Simulation summary

When an O atom (bonded to 4 Zn; 3.13 Å from the defect) at an O vacancy holding one H (charge +1; as H on metal; the missing O was bonded to 1 Ga and 2 Zn; nearest metals Ga at 1.7 Å, Zn at 1.9 Å, Zn at 2.1 Å, Ga at 3.2 Å and Zn at 3.2 Å) in amorphous Ga-Zn-O with Ga:Zn = 1:5 is calculated with HSE06 on r²SCAN geometries (remark: such values missed their lab check; a learned potential made the glass), the nuclear quadrupole coupling constant C_Q of ¹⁷O is -1.36 MHz. When the reaction HCl* → Cl* + H* on Si-terminated MnP-type RhSi(011) (axes b < a < c) precovered with 8.8 Cl per nm² (1.58 nm² surface supercell) is calculated with r²SCAN+rVV10//rev-vdW-DF2 (remark: the same calculation in rev-vdW-DF2 missed its lab check on clean surfaces' barriers; the saddle has no imaginary mode on a rigid slab; it binds differently on the clean surface), the ΔΔE_TS (covered − clean, each vs. gas phase) is 0.45 eV.